Calculated properties

Formula, Case, Theory, Remark, Lowest formation energy plus long-range migration barrier (charge +1) [eV]
hydrogen interstitial in low-density a-InGaZnO4 with a density of 5.24 g cm⁻³, "mean over samples, Fermi level at the conduction band minimum, against ½H2", HSE06, "a learned potential made the glass; the activation energy is too high, to judge by measurements", 0.39